With MACE-MPA-0 (machine-learned potential), we obtain for SnPb3Te4 (Pm-3m, cubic) a lowest optical phonon at the zone centre (negative if imaginary) of -44.81 cm⁻¹. Calculations on W2MoSi6 (C222, orthorhombic) (+0.5% (001) biaxial strain) with PET-OMAD-S+D3(BJ) (machine-learned potential) yield a lowest optical phonon at the zone centre (negative if imaginary) of 150.7 cm⁻¹. Calculations on antifluorite dimagnesium carbide (uniaxial strain ∥ [001]: -3.6%, transverse dimensions constant) with DFT-PBEsol yield a lowest optical phonon at the zone centre (negative if imaginary) of 372.1 cm⁻¹, a mean electronic relative permittivity of 8.524 and a long-wavelength refractive index (mean over directions) of 2.920. Calculations on NaZnGa8 (C2/m, monoclinic) with PET-MAD-S 1.6 (machine-learned potential) yield a lowest optical phonon at the zone centre (negative if imaginary) of 13.59 cm⁻¹.